Formula, Space group, System, Functional, Result, experiment
ZnCdIn4Se8, C2, under uniaxial strain of -1% in the [001] direction, PET-MAD-S 1.6 (machine-learned potential), volume 28 Å³/atom, -
GaS, P63mc, -, HSE06@PBE, calculated smallest direct gap 2.506 eV, "GaS (P63/mmc): smallest direct gap 2.83 eV (single crystal, 298 K, peak position, possibly excitonic, reflection peak)"